| Crystal | Symmetry | Case | Functional | Remark | Result |
|---|---|---|---|---|---|
| Rh2CdHg3 | Cmmm | +3% uniaxial strain along [010], other dimensions held | DFT-PBEsol | - | lowest optical phonon at the zone centre (negative if imaginary) 55.03 cm⁻¹ |
| ZnCN$_{2}$ | I$\bar{4}$2d | - | DFT-r2SCAN | - | lowest optical phonon at the zone centre (negative if imaginary) 57.33 cm⁻¹; mean lattice thermal conductivity at 300 K 5.669 W/(m K); lattice thermal conductivity across the c axis at 300 K 5.441 W/(m K); lattice thermal conductivity along the c axis at 300 K 6.125 W/(m K); mean lattice thermal conductivity at 300 K with a single isotope of each element 5.743 W/(m K) |
| Ca$_{2}$Au$_{2}$AsSb | P3m1 | - | DFT-HSE06 | - | lowest optical phonon at the zone centre (negative if imaginary) 43.50 cm⁻¹ |
| AgCuCdPbSe$_{4}$ | I$\bar{4}$ | - | PET-OMat-S (machine-learned potential) | metallic, and in good metals electrons carry most of the heat; the lattice part leaves out scattering by electrons, so may be too high | lowest optical phonon at the zone centre (negative if imaginary) 35.98 cm⁻¹; mean lattice thermal conductivity at 300 K 2.089 W/(m K); lattice thermal conductivity across the c axis at 300 K 2.220 W/(m K); lattice thermal conductivity along the c axis at 300 K 1.827 W/(m K); mean lattice thermal conductivity at 300 K with a single isotope of each element 2.096 W/(m K) |
| ordered GaAs$_{0.8}$Sb$_{0.2}$ | I$\bar{4}$m2 | - | PET-OMat-S (machine-learned potential) | - | lowest optical phonon at the zone centre (negative if imaginary) 50.81 cm⁻¹; mean lattice thermal conductivity at 300 K 16.64 W/(m K); lattice thermal conductivity across the c axis at 300 K 19.10 W/(m K); mean lattice thermal conductivity at 300 K with a single isotope of each element 16.90 W/(m K) |
| Ca$_{2}$AsPS$_{6}$ | R3 | ε$_{biax}$ = -1% in the (0001) plane | HSE06+D3 | - | lowest optical phonon at the zone centre (negative if imaginary) 41.64 cm⁻¹ |
| ordered CdS$_{0.6}$Se$_{0.4}$ | I$\bar{4}$m2 | - | SevenNet-l3i5 (machine-learned potential) | - | lowest optical phonon at the zone centre (negative if imaginary) 35.84 cm⁻¹ |
| RbK3Na2P2 (rubidium potassium sodium phosphide) | P3m1 | - | DFT-r2SCAN | - | lowest optical phonon at the zone centre (negative if imaginary) 59.99 cm⁻¹ |
| Au-Pb-Bi compound AuPbBi | F$\bar{4}$3m | - | DFT-PBEsol | - | lowest optical phonon at the zone centre (negative if imaginary) 73.69 cm⁻¹ |
| Ga$_{5}$BN$_{6}$ | P3m1 | - | DFT-PBEsol | - | lowest optical phonon at the zone centre (negative if imaginary) 72.92 cm⁻¹; mean electronic relative permittivity 5.826; long-wavelength refractive index (mean over directions) 2.414; birefringence (extraordinary less ordinary index) -0.014 |
| Ba$_{2}$IrO$_{4}$ (barium iridium oxide) | I4/mmm | -1% [110] uniaxial strain | DFT-PBEsol | - | lowest optical phonon at the zone centre (negative if imaginary) 92.94 cm⁻¹ |
| NiPt | R-3m | +2.25% biaxial strain in the (10-10) plane | DFT-HSE06 | - | lowest optical phonon at the zone centre (negative if imaginary) 125.1 cm⁻¹ |
| Ca$_{2}$NF | R$\bar{3}$m | - | DFT-PBEsol | - | lowest optical phonon at the zone centre (negative if imaginary) 133.4 cm⁻¹; mean lattice thermal conductivity at 300 K 4.992 W/(m K); lattice thermal conductivity across the c axis at 300 K 6.021 W/(m K); lattice thermal conductivity along the c axis at 300 K 2.935 W/(m K); mean lattice thermal conductivity at 300 K with a single isotope of each element 5.041 W/(m K) |
| Ta-Cr-Ru compound Ta$_{2}$CrRu | Fm$\bar{3}$m | - | DFT-PBEsol | - | lowest optical phonon at the zone centre (negative if imaginary) 168.6 cm⁻¹ |
| V-Ir-Co compound VIrCo | P6$_{3}$/mmc | - | DFT-HSE06 | - | lowest optical phonon at the zone centre (negative if imaginary) 129.3 cm⁻¹ |
| Mo-Ni compound MoNi | Pmma | - | DFT (LDA) | - | lowest optical phonon at the zone centre (negative if imaginary) 78.13 cm⁻¹ |
| TiSnTe$_{4}$ (titanium tin telluride) | P3m1 | - | rVV10 | - | lowest optical phonon at the zone centre (negative if imaginary) 15.16 cm⁻¹ |
| In$_{7}$As$_{2}$Bi$_{5}$ | R3m | - | PET-MAD-S 1.6 (machine-learned potential) | - | lowest optical phonon at the zone centre (negative if imaginary) 17.86 cm⁻¹ |
| Al$_{2}$B$_{3}$N$_{5}$ | I$\bar{4}$m2 | - | r2SCAN+D4 | - | lowest optical phonon at the zone centre (negative if imaginary) 223.8 cm⁻¹; mean electronic relative permittivity 4.521; long-wavelength refractive index (mean over directions) 2.126; birefringence (extraordinary less ordinary index) -0.014 |
| ordered Cd$_{0.25}$Zn$_{0.75}$S | Amm2 | with the lattice vectors of MgZn$_{3}$S$_{4}$ | DFT-PBEsol | - | lowest optical phonon at the zone centre (negative if imaginary) 46.16 cm⁻¹; mean electronic relative permittivity 6.186; long-wavelength refractive index (mean over directions) 2.487 |
| SrAuP (strontium gold phosphide) | P$\bar{6}$m2 | - | DFT-HSE06 | - | lowest optical phonon at the zone centre (negative if imaginary) 46.84 cm⁻¹ |
| AgH$_{4}$MoNS$_{4}$ | I$\bar{4}$ | - | HSE06+D3 | - | lowest optical phonon at the zone centre (negative if imaginary) -172.0 cm⁻¹ |
| PbGe$_{8}$Si$_{3}$ | P3m1 | strained +0.75% in shear between [1$\bar{1}$00] and [11$\bar{2}$0] | MACE-MPA-0 (machine-learned potential) | - | lowest optical phonon at the zone centre (negative if imaginary) 33.22 cm⁻¹ |
| CrIrTe (chromium iridium telluride) | Cmcm | - | HSE06+D3(BJ) | - | lowest optical phonon at the zone centre (negative if imaginary) 87.04 cm⁻¹ |